DFT results

Ba5O6Sr [C2/m], substitutional Ni impurity at the Sr site (Ni_Sr)
functional: r2SCAN with HSE06 band edges
ZPL energy for hole capture by the -1 charge state: 2.41 eV
relaxation energy for hole capture in charge state -1: 1.53 eV
PL peak position for radiative hole capture by the -1 charge state: 0.89 eV
emission linewidth at 300 K for hole capture by the -1 charge state: 0.69 eV

HfZrO4 [Pc], Al on Zr's site next to Al on Zr's site, an ordered alloy
functional: DFT-HSE06
remark: the host may rearrange around Al_Zr–Al_Zr(0)
total magnetisation (charge state 0): 0 μB

LaSbSc(001) surface [I4/mmm], terminated by La over Sb
functional: r2SCAN+rVV10
E_surf: 0.81 J/m^2

As2CaO8Zr(112) surface [I-4m2], terminated by 2 O over O, from the bulk band edges
functional: DFT-HSE06
conduction band minimum below the vacuum level: 2.61 eV

InS3Sb [Pnma], In vacancy defect (Vac_In)
functional: r2SCAN+rVV10 with HSE06 band edges
remark: further charges may be stable
transition level ε(3+/1+) measured from the VBM: 0.62 eV
transition level ε(3+/1+) measured down from the CBM: 1.51 eV
transition level ε(1+/3−) measured from the VBM: 1.14 eV
transition level ε(1+/3−) measured down from the CBM: 1.00 eV

SrGd2O4 [Pnma], (100) surface, ending in half a plane of Sr over O, O and Gd
functional: DFT-r2SCAN
magnetization integrated within the sphere around each topmost Gd atom: 6.82 μB

Ag2CuF4 [Cmmm], (201) surface, ending in F over Ag2CuF2
functional: DFT-r2SCAN
outward displacement of the outermost F atoms relative to the slab centre: -0.14 Å

Al4C2SSe [I-4], substitutional F impurity at the Se site (F_Se)
functional: DFT-HSE06
transition level ε(1+/0) measured from the VBM: 2.24 eV
transition level ε(1+/0) measured down from the CBM: 0.04 eV

zinc-blende AlP [F-43m], substitutional Tm impurity at the Al site (Tm_Al), in the growth that favours it most
functional: r2SCAN with HSE06 band edges
remark: further charges may be stable
formation energy (EF = Eg/2): 2.10 eV

AuHf(101) surface [P4/nmm], terminated by a half-occupied layer of Hf over Au
functional: DFT-r2SCAN
work function φ: 3.89 eV

Cs3W2Cl9 [P63/mmc], (10-11) surface, ending in Cl over Cs, from the bulk band edges
functional: DFT-HSE06
E_vac − E_VBM: 5.21 eV

SnTe(001) surface [Pnma], terminated by Sn over Te, from the bulk band edges
functional: r2SCAN+rVV10
conduction band minimum below the vacuum level: 4.02 eV
measured: SnTe (Fm-3m): electron affinity = 4.2 eV (8e+20 carriers per cm³, from Al-Al2O3-SnTe junction, tunnelling)

InNbO4 [P2/c], substitutional Yb impurity at the In site (Yb_In)
functional: r2SCAN with HSE06 band edges
emission linewidth at 300 K for hole capture by the -1 charge state: 0.47 eV

BaO4U(001) surface [Pbcm], terminated by O over UO, from the bulk band edges
functional: DFT-HSE06
conduction band minimum below the vacuum level: 2.37 eV

O3Y2, interstitial Ag (Ag_i) diffusion, bixbyite, charge state +1
functional: RPA+ on r2SCAN's orbitals
remark: this method missed its lab check
energy barrier for migration in three dimensions: 0.53 eV

C2F3LiN4Pr2 [C2/c], neutral N vacancy defect (Vac_N), site 8f at 0.14 0.3 0.04, N-rich
functional: DFT-r2SCAN
formation energy E_f: 3.33 eV

AuKS5 [Ibam], substitutional As impurity at the S site (As_S), site 16k at 0.21 0.18 0.11
functional: r2SCAN with HSE06 band edges
emission linewidth at 300 K for hole capture by the -1 charge state: 0.28 eV

CrF12Ta2 [P-1]
functional: r2SCAN+U+rVV10
E_vac − E_CBM (monolayer): 4.11 eV
single-layer total magnetization: 4 μB per formula unit
layer height h from lowest to highest nucleus: 7.69 Å
centre-to-centre layer separation in the crystal: 8.48 Å
d_min (interlayer, atom to atom): 2.80 Å

BaIn2Se4(011) surface [Fddd], terminated by Se over 3 Se, from the bulk band edges
functional: r2SCAN+rVV10
conduction band minimum below the vacuum level: 3.92 eV

C2TaZr2 [C2/c]
functional: DFT-r2SCAN
D(EF) with spin-orbit interaction: 0.33 per eV per atom
cohesive energy per atom with spin-orbit coupling (SOC): 7.60 eV per atom

fluorite-type Al2Cu(100) surface, terminated by Cu over 2 Al
functional: DFT-r2SCAN
work function φ: 4.03 eV

AlCo2Ga(001) surface [P4/mmm], terminated by a half-occupied layer of Co over GaAl
functional: DFT-r2SCAN
outward displacement of the outermost Co atoms relative to the slab centre: -0.06 Å

Cu0.25Ag0.75InTe2 [I-42d], random alloy
functional: r2SCAN+rVV10
ΔHf: -0.32 eV per atom

Be3Te4Zn [P-43m], Zn vacancy defect (Vac_Zn)
functional: r2SCAN with HSE06 band edges
remark: further charges may be stable
number of unpaired spins in charge state 0: 0.00
number of unpaired spins in charge state -1: 1
number of unpaired spins in charge state -2: 0.00

scheelite-type KO4Tc, substitutional Cl impurity at the O site (Cl_O)
functional: r2SCAN with HSE06 band edges
transition level ε(1+/0) measured from the VBM: 2.83 eV
transition level ε(1+/0) measured down from the CBM: 1.94 eV
transition level ε(0/1−) measured from the VBM: 4.41 eV
transition level ε(0/1−) measured down from the CBM: 0.36 eV

Mg8Pd2Zn [C2/m], (100) surface, ending in Mg over Zn
functional: DFT-r2SCAN
work function φ: 3.69 eV

OZn, Ag-N pair (Ag_Zn–N_O)
functional: DFT-HSE06
remark: at or just beyond a band edge in HSE06
transition level ε(1−/2−) measured from the VBM: 2.73 eV
transition level ε(1−/2−) measured down from the CBM: -0.20 eV

B0.875Al0.125N [P63/mmc], random alloy
functional: r2SCAN+rVV10
remark: The cell didn't keep the structure that is given, since its atoms moved up to 1.1 Å from their sites, so its values are those of a distorted form
volume: 9.3 Å³ per atom

Ti2CrRh [P4/mmm], (110) surface, ending in Ti2CrRh over Ti2CrRh
functional: DFT-r2SCAN
magnetization integrated within the sphere around each topmost Ti atom: 0.17 μB
magnetization integrated within the sphere around each topmost Cr atom: 3.10 μB

titanite-type CaGe2O5 [C2/c], Ge on Ca's site
functional: r2SCAN with HSE06 band edges
remark: further charges may be stable
transition level ε(2+/0) measured from the VBM: 1.76 eV
transition level ε(2+/0) measured down from the CBM: 2.86 eV

FeO4S(011) surface [Pnma], terminated by a half-occupied layer of FeO2 over O, from the bulk band edges
functional: r2SCAN+U
conduction band minimum below the vacuum level: 3.63 eV

LaBiOS2 [P4/nmm]
functional: r2SCAN+rVV10
closest La–O contact distance: 2.37 Å
closest Bi–S contact distance: 2.49 Å